DFT results

Compound  Symmetry  Case  Theory  Remark  Result
missing O atom near the interface of amorphous HfO₂ with amorphous In₃GaZn₂O₈  -  1.6 Å from interface 2 in a-In₃GaZn₂O₈, coordinated by 1 Hf, 2 In and 1 Zn  r²SCAN  one site in one model; shallow levels aren't counted; includes a wider rearrangement of the stack; a lower structure may be missing  q for E_VBM ≤ EF ≤ E_CBM in a-In₃GaZn₂O₈ 2 e
substrate-free TiO₂ film (tetragonal rutile, P42/mnm) with (100) orientation and 6 layers of cations  -  2×2 lateral supercell (A = 54 Å²), top and bottom surfaces each carrying 3 HF  r2SCAN+rVV10  not checked against measurements; sensitive to the arrangement of H; the k-mesh can miss a band edge  χ (bulk CBM, two-surface average) 5.42 eV
F⁻ attack on a Si(OH)F₂-OSiH₃ cluster representing SiO₂ with Si–O bond rupture in aqueous medium  -  3 additional explicit H₂O, etchant at 1 mol L⁻¹, alternative pathway (associative) rather than the lowest found  DLPNO-CCSD(T)/CBS//B3LYP-D4 plus ωB97M-V/SMD solvation  this method missed its lab check; rough, as a constrained structure stands in for a saddle  largest free energy barrier at 25 °C measured from the reactants or any preceding minimum 88.2 kJ/mol
an isolated pair of neutral He and Na atoms  -  lowest electronic state found, classical scattering by the repulsive part of the potential, by centre-of-mass energy  scalar-relativistic ωB97M-V  not checked against measurements  diffusion cross section at 100 eV 0.972 Å²; diffusion cross section at 300 eV 0.355 Å²; diffusion cross section at 1000 eV 0.111 Å²; diffusion cross section at 3000 eV 0.0312 Å²
an isolated pair of neutral S and Cd atoms  -  lowest electronic state found, classical scattering by the repulsive part of the potential, S striking Cd at rest, by laboratory energy  scalar-relativistic r2SCAN  not checked against measurements  nuclear stopping cross section at 129 eV 171 eV Å²; nuclear stopping cross section at 386 eV 317 eV Å²; nuclear stopping cross section at 1285 eV 564 eV Å²; nuclear stopping cross section at 3856 eV 818 eV Å²
amorphous HfO₂ surface bearing 6.7 OH groups per nm²  -  reaction C3H9OSi* + H* → C3H10OSi at a full inhibitor layer of (dimethylamino)trimethylsilane (bound by SiMe3(NMe2) + H* → SiC3H9* + C2H7N; 2.5 per nm²), supercell area of 1.19 nm²  rev-vdW-DF2//r2SCAN+rVV10  r2SCAN+rVV10 missed its lab check on layers' densities and losses; one patch of a glass that a learned potential made  energy barrier to reaction 0.73 eV; ΔE_rxn to the adsorbed products 0.72 eV; energy change of reaction, with the gaseous product released from the surface 2.02 eV; desorption energy of the gaseous by-product 1.30 eV
single zinc adatom on a suspended pristine graphene membrane  -  -  r2SCAN+rVV10  this method missed its lab check  Eb at the lowest-energy site, relative to the free atom (positive = bound) 0.15 eV; energy at the penetration transition state, referenced to the free atom 10.27 eV; lowest-energy-site energy with respect to bulk zinc 1.54 eV; relative energy of the pass-through transition state (zero: Zn atom in its bulk) 11.95 eV
indium at the coincidence-lattice interface between the (001) faces of Mo and TiN  -  A = 0.79 nm² per solute, coincidence lattice of 8:9 surface meshes, azimuthal rotation 45°, TiN strained by -0.7% and -0.7%  r²SCAN  not checked against measurements; an idealized interface, with no sites tried inside the TiN  free-surface segregation energy of a solute from a substitutional site in bulk Mo to the TiN fracture surface (negative if bound) -0.15 eV
IGZO  P2/m, #10  Zn_{In}, Ga and Zn ordered in rows, charge +1, spin 1, on the In site with 6 O at a mean 2.19 Å, about Cs symmetry, nucleus: In with 6 O at 2.15 to 2.24 Å, 2.24 Å from the atom with the most spin, mean of 2 alike  PBEsol on HSE06 geometries  -  quadrupolar coupling constant CQ of ¹¹⁵In 143 MHz; ∫(ρ↑ − ρ↓) dV over the atom's Voronoi cell -0.002 electrons
monoclinic ZrO₂(001)/amorphous SiO₂ stack  -  Si atom (bonded to 4 O at 1.60 to 1.62 Å; 5.8 Å into the amorphous SiO2 from the interface) in a stack  PBEsol ΔSCF on HSE06 geometries  atoms' shifts narrowly missed their lab check; one small model of the interface; the frozen core made Si's shifts 12% too large in test molecules  Si 2p binding energy shift relative to the average inside the amorphous SiO₂ -0.16 eV; initial-state contribution to the Si 2p core-level shift relative to the mean line inside the amorphous SiO₂ -0.16 eV; final-state contribution to the Si 2p core-level shift relative to the mean line inside the amorphous SiO₂ 0.00 eV
gas-phase dissociative electron attachment e⁻ + TaCl4(dmp) → TaCl3(dmp) + Cl⁻  -  dmp: 3-dimethylaminopropyl  ωB97M-V//ωB97X-D3(BJ)  not checked against measurements  thermochemical threshold Eth(0 K) 0.14 eV
one Pd atom on free-standing pristine monolayer 1T-PtS2  -  -  r2SCAN+rVV10  this method missed its lab check  Eb at the lowest-energy site, relative to the free atom (positive = bound) 2.71 eV; energy at the penetration transition state, referenced to the free atom 0.81 eV; lowest-energy-site energy with respect to bulk palladium 1.73 eV; relative energy of the pass-through transition state (zero: Pd atom in its bulk) 5.25 eV